DFT results

Task: estimate the r2SCAN result for orthorhombic Ir2Co3MnTa2 (No. 69).
Answer: magnetocrystalline anisotropy field from self-consistent r2SCAN calculations 11.4 T, magnetic hardness parameter κ (self-consistent r2SCAN) 3.13, upper bound on (BH)_max from self-consistent r2SCAN 68 kJ/m³ and r2SCAN saturation magnetization μ_0M_s 0.58 T

Q: What does r2SCAN give for tetragonal IrNiFe2 (No. 123)?
A: The magnetocrystalline anisotropy field from self-consistent r2SCAN calculations is 9.2 T, the magnetic hardness parameter κ (self-consistent r2SCAN) is 1.59, the upper bound on (BH)_max from self-consistent r2SCAN is 660 kJ/m³ and the r2SCAN saturation magnetization μ_0M_s is 1.82 T.